Crystal	Symmetry	Theory	Exciton binding energy E$_{b}$ (Wannier–Mott model) [eV]	Wannier-Mott exciton radius [Å]
Sr2BeGe2O7	P-421m	the Wannier-Mott model (on r²SCAN's masses and permittivity)	0.606	3.9